Calculated properties

Calculations on C<sub>12</sub>H<sub>18</sub>CuN<sub>4</sub>O<sub>4</sub> (P2<sub>1</sub>, no. 4) with r²SCAN+rVV10 yield a volume of 8 Å³ per atom.
Calculations on La2Ga3Al (Fmmm) with DFT-r2SCAN yield a field gradient Vzz (Al) of 0.29 ×10²¹ V/m², a field gradient's asymmetry (Al) of 0.37, a quadrupole coupling size (Al) of 1.02 MHz and a highest NQR line (Al) of 0.297 MHz.
With DFT-r2SCAN, we obtain for SrCd<sub>2</sub>P<sub>2</sub> (P-3m1, no. 164) a hole mass (in the ab plane) of 0.36 m_e and a hole mass (along c) of 0.71 m_e.
Calculations on SmIrSb (Pnma, no. 62) with DFT-r2SCAN yield a states at the Fermi level per eV per atom of its element (Sm 5d) of 0.44, a states at the Fermi level per eV per atom of its element (Ir 5d) of 0.48, a states at the Fermi level per eV per atom of its element (Sb 5s) of 0.033 and a states at the Fermi level per eV per atom of its element (Sb 5p) of 0.29.
Calculations on AmHg<sub>2</sub>Cd (Fm-3m, no. 225) with DFT-r2SCAN yield a volume of 24 Å³ per atom.
Calculations on Ca2NF (Fd-3m) with r²SCAN shifted to the HSE06 gap yield an onset of direct absorption at 10 per μm of 3.59 eV, a direct absorption at 589 nm of 0.00 per μm and an efficiency of an ideal solar cell 0.5 μm thick by direct absorption of 4.1 %.
Calculations on CaY<sub>3</sub>Pd<sub>4</sub> (P4/mmm, no. 123) with DFT-r2SCAN yield a bulk modulus of 85 GPa.
Calculations on Cu2RhF6 (Pnnm) with DFT-r2SCAN yield a log moment slope with log volume of -0.25 and a hydrostatic bulk modulus of 36.9 GPa.